DFT results

The (11-20) surface of wurtzite CdSe (P63mc) (6.5 Å film) was studied in HSE06@PBE, where its theoretical band gap equals 2.59 eV. In experiments on bulk CdSe (hexagonal, P63mc), the band gap is 1.74 eV. monoclinic ordered KPt2Se1.5S1.5 (No. 8) was studied in HSE06, where its theoretical band gap equals 1.83 eV.